First-principles data

We ran HISS on CoV3 in Pm-3n (biaxial ε∥ = +1%, (110) plane) and found that its computed VBM–CBM gap is 0.00 eV.
When In2Ni5Co in I4/mmm is calculated with r2SCAN, the formation energy from the elements is 0.01 eV/atom.